{"compound": "BaZrO2", "space_group": "R3m", "system": "under uniaxial strain of -2% in the [0001] direction", "method": "PBEsol", "remark": "doubtful", "DOS near EF (about ±0.2 eV) [states/eV per atom]": 0.316}
{"compound": "rock-salt TiC", "system": "at a pressure of 4 GPa", "method": "AM05", "DOS near EF (about ±0.2 eV) [states/eV per atom]": 0.149}
{"compound": "GeSSe", "space_group": "P-3m1", "method": "PBE+D3(BJ)", "DOS near EF (about ±0.2 eV) [states/eV per atom]": 0.203, "Voigt–Reuss–Hill shear modulus [GPa]": 20.55, "aggregate Young's modulus Y (VRH) [GPa]": 52.46, "elastic modulus C11 [GPa]": 122.3, "elastic modulus C12 [GPa]": 49.38, "elastic modulus C13 [GPa]": 15.19}
{"compound": "NiHgF3", "space_group": "Pm-3m", "method": "AM05+U", "DOS near EF (about ±0.2 eV) [states/eV per atom]": 0.427, "spin polarization around the Fermi energy [%]": 6.80, "highest spin magnetic moment among all atomic sites [Bohr magnetons]": 1.862}
{"compound": "SrPd2Sb2", "space_group": "I4/mmm", "system": "in the SrPd2As2 lattice", "method": "rev-vdW-DF2", "DOS near EF (about ±0.2 eV) [states/eV per atom]": 0.329}
{"compound": "Y2PdO4", "space_group": "I4/mmm", "method": "PBEsol", "DOS near EF (about ±0.2 eV) [states/eV per atom]": 0.273}
{"compound": "ordered Hf0.25Zr0.25Ti0.5N", "space_group": "Cmmm", "system": "+4.5% biaxial (001) strain at constant perpendicular cell length", "method": "r²SCAN", "DOS near EF (about ±0.2 eV) [states/eV per atom]": 0.484, "E_strained − E_unstrained [meV/atom]": 80.99, "half-trace of the in-plane stress tensor (compression negative) [GPa]": 24.33}
{"compound": "ordered Si0.5Sn0.5", "space_group": "P63/mmc", "method": "PBEsol", "DOS near EF (about ±0.2 eV) [states/eV per atom]": 0.499}
{"compound": "ThSb2", "space_group": "P4/nmm", "system": "in the ThBi2 lattice", "method": "LDA", "DOS near EF (about ±0.2 eV) [states/eV per atom]": 0.466}
{"compound": "BiAlPAs", "space_group": "Pmm2", "method": "PBE", "remark": "doubtful", "DOS near EF (about ±0.2 eV) [states/eV per atom]": 0.168}
{"compound": "NdRh3C", "space_group": "Pm-3m", "system": "biaxially strained by +0.75% in the (001) plane", "method": "revPBE", "remark": "doubtful", "DOS near EF (about ±0.2 eV) [states/eV per atom]": 0.179}
{"compound": "TiSTe", "space_group": "P-3m1", "method": "PBE+D3(BJ)", "DOS near EF (about ±0.2 eV) [states/eV per atom]": 0.574}